Calculated properties

Calculations on Ba4Co3NbO12 [P1] with r²SCAN+U yield a C44 of 51.2 GPa, a C55 of 45.1 GPa, a C66 of 79.9 GPa, a C14 of -2.7 GPa, a C15 of -0.6 GPa and a C16 of -0.3 GPa.